Calculated properties

Formula	System	Theory	Remark	Result
bare Co(0001) surface	surface Co atom (bonded to 9 Co, and to 2 C and Co of the adsorbate; 0.3 Å above the adsorbate-free surface's top heavy atom) beside reacted CoCp2 (split into C10H8Co (on Co) and 2 × H (on Co)), surface coverage 1.19 nm⁻²	RPBE ΔSCF on r2SCAN+rVV10 geometries	its lab check passed, but had no case like this; other products may be lower; about the mean of a spin-split line	ΔEB(Co 2p3/2) relative to the substrate line -0.25 eV
pristine CoSi₂(111) terminated by a complete Si–Co–Si triple layer	surface Co atom (bonded to 7 Si, and to Cl of the adsorbate; 0.5 Å below the adsorbate-free surface's top heavy atom; one of 2 alike) beside reacted Cl2 (split into 2 × Cl (on Co and Si)), surface coverage 0.91 nm⁻²	r2SCAN ΔSCF on r2SCAN+rVV10 geometries	its lab check passed, but had no case like this; other products may be lower	ΔEB(Co 2p3/2) relative to the substrate line -0.31 eV; initial-state component of the Co 2p3/2 binding energy shift with respect to the substrate line -0.12 eV; Co 2p3/2 core-level shift from the substrate line (final-state part only) -0.19 eV